crystal; symmetry; system; theory; remark; result
3C-SiC; F-43m, no. 216; O_C-O_C pair, 3C polytype, charge +2, Cs symmetry, atom: the defect's O with the shorter distance to its nearest Si, with 3 Si as neighbours; r2SCAN; -; "largest principal self-force constant with all other atoms frozen 18.2 eV/Å²; self-force constant along the middle principal axis with the rest of the lattice frozen 17.5 eV/Å²; lowest eigenvalue of the single-atom Hessian (all other atoms frozen) 6.03 eV/Å²"
β-Ga₂O₃; -; Li_Ga-Si_Ga pair, charge 0, at a 4-fold site of Ga, C1 symmetry, atom: the defect's Si, with 4 O as neighbours; r2SCAN; -; "largest principal self-force constant with all other atoms frozen 50.1 eV/Å²; self-force constant along the middle principal axis with the rest of the lattice frozen 38.8 eV/Å²; lowest eigenvalue of the single-atom Hessian (all other atoms frozen) 35.8 eV/Å²"
α-CaF₂; -; Y_Ca-Hᵢ pair, charge 0, C4v symmetry, atom: the defect's H, with 1 Y, 8 F and 3 Ca as neighbours; r2SCAN; -; "largest principal self-force constant with all other atoms frozen 4.15 eV/Å²; self-force constant along the middle principal axis with the rest of the lattice frozen 3.68 eV/Å²; lowest eigenvalue of the single-atom Hessian (all other atoms frozen) 3.61 eV/Å²; EZP(H) − EZP(D) in the harmonic approximation 54 meV"
2H-WSe2; P63/mmc; O on Se's site next to a vacancy of W, 2H polytype, at the measured lattice, charge -1, Cs symmetry, atom: the defect's O, with 2 W as neighbours; r2SCAN; the ground state's spin is unsure; "largest principal self-force constant with all other atoms frozen 20.2 eV/Å²; self-force constant along the middle principal axis with the rest of the lattice frozen 12.2 eV/Å²; lowest eigenvalue of the single-atom Hessian (all other atoms frozen) 5.29 eV/Å²"
α-Al₂O₃; -; C_Al-Si_Al pair, charge -1, C1 symmetry, atom: the defect's C, with 2 O and 1 Si as neighbours; r2SCAN; -; "largest principal self-force constant with all other atoms frozen 45.8 eV/Å²; self-force constant along the middle principal axis with the rest of the lattice frozen 25.7 eV/Å²; lowest eigenvalue of the single-atom Hessian (all other atoms frozen) 17.8 eV/Å²"
cubic Sc₂O₃; -; N_O-v_Sc pair, charge +4, C1 symmetry, atom: the defect's N, with 3 O and 1 Sc as neighbours; r2SCAN; -; "largest principal self-force constant with all other atoms frozen 84.3 eV/Å²; self-force constant along the middle principal axis with the rest of the lattice frozen 68.0 eV/Å²; lowest eigenvalue of the single-atom Hessian (all other atoms frozen) 23.7 eV/Å²"